crystal & functional & remark & result \\
\hline
gas-phase reaction [Sc(SiMe3)3]2 → 2 Sc(SiMe3)3 & ωB97M-V//PBE0-D3(BJ) & not checked against measurements & dissociation enthalpy at 298 K 347.1 kJ/mol; Gibbs energy of reaction at 298 K and 1 bar 257 kJ/mol; Gibbs energy of reaction at 500 K and 1 bar 204 kJ/mol; Gibbs energy of reaction at 700 K and 1 bar 154 kJ/mol \\
gas-phase reaction [Sr(NMe2)2]2 → 2 Sr(NMe2)2 & PBE0-D3(BJ) & not checked against measurements & dissociation enthalpy at 298 K 251.0 kJ/mol; reaction entropy at 298 K and 1 bar 179 J/(mol K) \\
gas-phase reaction [GaCl2(OtBu)]2 → 2 GaCl2(OtBu) & ωB97M(2)//PBE0-D3(BJ) & not checked against measurements & dissociation enthalpy at 298 K 247.4 kJ/mol \\
the gas-phase reaction [Ba(OH)2]2 → 2 Ba(OH)2 & PBE0-D3(BJ) & not checked against measurements & dissociation enthalpy at 298 K 198.3 kJ/mol; reaction entropy at 298 K and 1 bar 154 J/(mol K) \\
the gas-phase reaction [GaMe2(SH)]2 → 2 GaMe2(SH) & CCSD(T)//PBE0-D3(BJ) & not checked against measurements & dissociation enthalpy at 298 K 121.2 kJ/mol \\
gas-phase reaction [CaEt2]2 → 2 CaEt2 & r2SCAN-D4//PBE0-D3(BJ) & not checked against measurements & dissociation enthalpy at 298 K 246.4 kJ/mol \\
the gas-phase reaction [Sc(OEt)3]2 → 2 Sc(OEt)3 & PBE0-D3(BJ) & not checked against measurements & dissociation enthalpy at 298 K 264.6 kJ/mol; reaction entropy at 298 K and 1 bar 262 J/(mol K) \\
gas-phase reaction W2Br10 → 2 WBr5 & ωB97M(2)//PBE0-D3(BJ) & not checked against measurements; spin-orbit coupling is treated only roughly; a ground state's spin is unsure & dissociation enthalpy at 298 K 77.9 kJ/mol \\
the gas-phase reaction [InMe2(NH2)]2 → 2 InMe2(NH2) & ωB97M-V//PBE0-D3(BJ) & not checked against measurements & dissociation enthalpy at 298 K 204.5 kJ/mol; Gibbs energy of reaction at 298 K and 1 bar 138 kJ/mol; Gibbs energy of reaction at 500 K and 1 bar 93 kJ/mol; Gibbs energy of reaction at 700 K and 1 bar 48 kJ/mol \\
the gas-phase reaction Al2(CH3)6 → 2 Al(CH3)3 & ωB97M-V//PBE0-D3(BJ) & not checked against measurements & dissociation enthalpy at 298 K 87.5 kJ/mol \\
gas-phase reaction [Re(CO)5]2 → 2 Re(CO)5 & r2SCAN-D4//PBE0-D3(BJ) & not checked against measurements; the dimer is a loose pair & dissociation enthalpy at 298 K 216.7 kJ/mol \\
gas-phase reaction [InMe2(OMe)]2 → 2 InMe2(OMe) & ωB97M(2)//PBE0-D3(BJ) & not checked against measurements & dissociation enthalpy at 298 K 209.1 kJ/mol \\